[r²SCAN+rVV10] low-cristobalite SiO2(101) (single-silanol coverage: 4.9 nm⁻²), band of the O-H stretch of hydrogen-bonded OH bonded to Si (the higher in wavenumber of 2 such; one mode per cell) at the reacting site after the step O-H* + SiMe3(NC4H8) → O-SiMe2(NC4H8)* + CH4, lateral cell size 1.6 nm² (remark: not checked against measurements; the product may have lower forms): infrared intensity (per cell, field normal to the surface) = 1.3 km/mol